DFT-LDA run on Pt5Cu4 (space group I4/mmm), (100) surface plane, thickness t = 12.1 Å (remark: doubtful: it includes the strain energy of another functional's geometry) finished: surface energy = 2.32 J m⁻²
GGA-PBEsol run on InGa2Te4 (space group I-42m), (101) surface plane, thickness t = 16.3 Å finished: surface energy = 0.28 J m⁻²